DFT results

Cl2NTi2 (R-3m, rhombohedral) by DFT-r2SCAN => average in-plane plasma frequency (r2SCAN) 4.35 eV
zirconium monochloride (P-3m1, trigonal) by DFT-r2SCAN => average in-plane plasma frequency (r2SCAN) 2.87 eV